Compound & System & Method & Remark & avg. bond length (stretching bonds) [Å] \\
\hline
β-Si$_3$N$_4$(0001) with 6.0 NH$_2$/nm² and 6.0 NH/nm² & band of the Si-N stretch of NH2 bonded to Si (one mode per cell) at the reacting site after the step N-H* + SiMe3Cl → N-SiMe2Cl* + CH4, 1.5 nm² cell & HSE06-D3(BJ) & the product may have lower forms & 1.718 \\
(101) surface of α-cristobalite SiO$_2$ with 4.9 Q³ silanols/nm² & band of the O-H stretch of weakly hydrogen-bonded OH bonded to Si (the 3rd highest in wavenumber of 3 such; one mode per cell) at the reacting site after the step O-H* + HfI4 → O-HfI3* + HI, 1.6 nm² cell & DFT (PBEsol) & the product may have lower forms & 0.986 \\
AlN(10-10), with one OH on each top Al and one H on each top N & band of the O-H stretch of weakly hydrogen-bonded OH bonded to Al and Mo (one mode per cell) at the reacting site after the step O-H* + MoO2Cl2 → O-MoO2Cl* + HCl, 0.9 nm² cell & rev-vdW-DF2 & the product may have lower forms & 0.980 \\
pristine Ru(0001) & band of the antisymmetric N-C stretch of CH3 bonded to N (mixed with the rock of CH3 bonded to N; one mode per cell) at the reacting site before the step NMe2* → MeN=CH2* + H* (earlier: NMe2 is adsorbed alone), 1.0 nm² cell & rev-vdW-DF2 & - & 1.469 \\